Calculated properties

When As₄GaP₄Sb₇ [Pmm2] is calculated with PBE (remark: doubtful), the average DOS within approximately ±0.4 eV of the Fermi level is 0.249 states/eV per atom.